Simulation summary

monoclinic Ge8Pd21PtTe6(001) (space group Cm, monoclinic), slab: large by BEEF-vdW, on RPBE's structures → E_ads(S) from BEEF-vdW -0.43 eV